Computed values

At the r2SCAN meta-GGA level, SmPd2Si (space group Pnma, No. 62) shows a modulus of rigidity (G) of 46 GPa and an elastic modulus of 124 GPa.
According to r2SCAN meta-GGA, Lu3SnO (space group Pm-3m) has a modulus of rigidity (G) of 27 GPa and an elastic modulus of 73 GPa.